We ran HISS on a Si dangling bond (backed by three O) with P in place of the Si near the interface of SiO2 on Si0.75Ge0.25(001) strained to Si (distance from interface 2 into the amorphous SiO2: 3.6 Å) (remark: one site in one model; shallow levels aren't counted) and found that its charge state with the lowest formation energy at every Fermi level in the Si0.75Ge0.25 gap is 0.00 e.